DFT results

wurtzite aluminum nitride, Re-on-Al substitution by r²SCAN → distance from the Re atom to its nearest neighbour, N (charge +3) 1.87 Å, displacement of the Re atom from the lattice site (charge +3) 0.08 Å, distance from the Re atom to its nearest neighbour, N (charge +2) 1.93 Å, displacement of the Re atom from the lattice site (charge +2) 0.11 Å, distance from the Re atom to its nearest neighbour, N (charge +1) 1.93 Å, displacement of the Re atom from the lattice site (charge +1) 0.27 Å